Simulation summary

optB88-vdW run on CuCo2Ni [P4/mmm] finished: total magnetic moment per atom = 1.0 μ_B/atom
PBEsol+D3 run on ordered CdSe0.4Te0.6 [R3m] finished: cell volume per atom = 30 Å³/atom
PBEsol run on ordered YIn0.5Ga0.5O3 [P-6m2] finished: ρ = 5.775 g cm⁻³, mean nearest-neighbour distance = 2.059 Å, unit cell dimension a = 3.590 Å, cell length c = 11.81 Å, mean Y-site bond distance (CN = 6) = 2.285 Å
PBE run on TiHfCN [R3m], uniaxial strain ε = +1.2% along [0001] finished: strain averaged over the two transverse directions = -0.253 %
AM05 run on Mn5Co3N2 [Pmm2] (remark: doubtful) finished: total magnetic moment per atom = 0.7 μ_B/atom
PET-MAD-S 1.6 (machine-learned potential) run on MgHgZn3Se5 [R3m] finished: lowest zone-center optical phonon frequency (negative if imaginary) = 23.13 cm⁻¹
PBEsol run on Li3Mg3Ag2 [Amm2], +1% biaxial strain in the (001) plane finished: electronic DOS in a window of about ±0.2 eV centered on the Fermi energy = 0.355 states/eV per atom, E(ε) − E(0) = 0.752 meV/atom, average in-plane stress (tensile positive) = 0.774 GPa
rev-vdW-DF2 run on TiCl4 [P2/c], at the lattice parameters of HfCl4 (remark: doubtful) finished: conduction-band effective mass = 5.41 mₑ
PBE run on ZrPt2NiSi4 [Pm], uniaxial strain ε = -2.4% along [001] finished: calculated Eg = 0.0 eV
LDA run on ordered NaTa0.5Nb0.5O3 [R3] (remark: doubtful: it includes the strain energy of another functional's geometry) finished: formation energy = -2.9 eV per atom
MACE-MPA-0 (machine-learned potential) run on ordered Mo0.25W0.75 [Fm-3m] finished: lowest zone-center optical phonon frequency (negative if imaginary) = 172.9 cm⁻¹
LDA run on ordered In0.5Ga0.5As0.5Sb0.5 [R3m], (0001) in-plane biaxial strain of -1% finished: unit cell dimension a = 4.226 Å, cell length c = 21.30 Å, ρ = 5.767 g cm⁻³, mean nearest-neighbour distance = 2.574 Å, distance from indium to the closest atom in its first coordination shell = 2.603 Å, longest In–neighbour distance in the first coordination sphere = 2.709 Å
r2SCAN run on PtCu5Al2 [R-3m], under an applied pressure of 4 GPa finished: unit cell dimension a = 4.110 Å, cell length c = 20.17 Å, ρ = 9.566 g cm⁻³, mean nearest-neighbour distance = 2.454 Å, distance from aluminum to the closest atom in its first coordination shell = 2.457 Å, longest Al–neighbour distance in the first coordination sphere = 2.954 Å
PBE+D3(BJ) run on SnCdO2 [P4mm] (remark: doubtful) finished: unit cell dimension a = 3.968 Å
r2SCAN run on B2 AuCd, +1% (110) biaxial strain, out-of-plane dimension fixed finished: electronic DOS in a window of about ±0.2 eV centered on the Fermi energy = 0.239 states/eV per atom, average Fermi velocity = 15.73 10⁵ m/s, E(ε) − E(0) = 2.271 meV/atom, average in-plane stress (tensile positive) = 2.233 GPa
PBE+D3(BJ) run on ordered Al2S1.5Se1.5 [P2/m] finished: unit cell dimension a = 6.163 Å, length of lattice vector b = 3.560 Å, cell length c = 9.017 Å, ρ = 3.702 g cm⁻³, mean nearest-neighbour distance = 2.402 Å, cell angle beta (conventional cell) = 90.67 degrees
PBEsol run on cubic SrNbO3, +2% axial strain along [001] at fixed cross-section (remark: doubtful) finished: electronic DOS in a window of about ±0.2 eV centered on the Fermi energy = 0.242 states/eV per atom
PBEsol run on LiMnSb2 [P4/nmm] finished: ρ = 6.004 g cm⁻³, mean nearest-neighbour distance = 2.812 Å, unit cell dimension a = 4.167 Å, cell length c = 9.728 Å, mean Li-site bond distance (CN = 12) = 3.143 Å
MACE-MPA-0 (machine-learned potential) run on PtCoNi6 [P4/mmm] (remark: without LO-TO splitting) finished: top zone-centre optical mode = 254 cm⁻¹
LDA run on hexagonal close-packed Rh finished: electronic DOS in a window of about ±0.2 eV centered on the Fermi energy = 1.599 states/eV per atom
r2SCAN run on bromargyrite (AgBr) finished: unit cell dimension a = 5.783 Å, ρ = 6.449 g cm⁻³, mean nearest-neighbour distance = 2.891 Å, distance from bromine to the closest atom in its first coordination shell = 2.891 Å, longest Br–neighbour distance in the first coordination sphere = 2.891 Å; vs experiment: a = 5.77 Å (fcc), density = 6.48 g/cm³ (298 K)
MACE-MPA-0 (machine-learned potential) run on ordered Sn0.5Si0.5O2 [C2] finished: lowest zone-center optical phonon frequency (negative if imaginary) = -29.01 cm⁻¹
PBEsol run on CaSnZr2O6 [P4/mmm], at 4 GPa finished: calculated Eg = 2.7 eV
PBE+D3(BJ) run on WTaSeTe3 [Pm] finished: ρ = 9.612 g cm⁻³, mean nearest-neighbour distance = 2.707 Å, unit cell dimension a = 6.305 Å, length of lattice vector b = 3.446 Å, cell length c = 13.15 Å, cell angle beta (conventional cell) = 90.08 degrees
PBE run on antifluorite Li2S, +3.6% (110) biaxial strain, out-of-plane dimension fixed finished: mean nearest-neighbour distance = 2.502 Å, distance from lithium to the closest atom in its first coordination shell = 2.502 Å, longest Li–neighbour distance in the first coordination sphere = 2.555 Å
PW91 run on WMo2N3 [P63/mmc] (remark: doubtful: it includes the strain energy of another functional's geometry) finished: energy relative to the P-3m1 ordering = -0.151 meV/atom
HSEsol run on SrCaCr2O5 [Pmmm] (remark: not the ground state) finished: calculated Eg = 0.0 eV
r2SCAN run on tetragonal CsO2 [I4/mmm] finished: lowest zone-center optical phonon frequency (negative if imaginary) = 134.0 cm⁻¹
PBEsol+D3(BJ) run on ordered CsTlBr1.5Cl1.5 [Fmm2] (remark: doubtful: it includes the strain energy of another functional's geometry) finished: formation energy = -1.4 eV per atom
LDA run on Zn2FeSi [Fm-3m], at 12 GPa (remark: doubtful) finished: cell volume per atom = 11 Å³/atom
PBEsol run on La2RuAl8 [P4/mmm] finished: electronic DOS in a window of about ±0.4 eV centered on the Fermi energy = 0.374 states/eV per atom
PET-OMAD-S (machine-learned potential) run on Na2CO3 [P63/mmc], +1.5% biaxial strain in the (0001) plane finished: E(ε) − E(0) = 2.073 meV/atom, average in-plane stress (tensile positive) = 1.758 GPa